First-principles data

| Compound | Case | Theory | Remark | Segregation energy from a substitutional site in bulk Al3Sc (negative if bound) [eV] |
|---|---|---|---|---|
| Cu substituting for Al at the Σ5 (210)[001] symmetric tilt grain boundary in L12 Al3Sc | substituting on the most open Al site, one solute atom per 1.12 nm² | r²SCAN | not checked against measurements | -0.63 |